Calculated properties

DFT (PBEsol) gives the (100) surface of Hf3Si2 in P4/mbm (7.0 Å film) a density of states within about 0.2 eV of the Fermi level of 1.073 states/eV per atom.

DFT (r2SCAN) gives the (111) surface of antifluorite Li2Se (13.7 Å thick film) a surface energy of 0.34 J/m².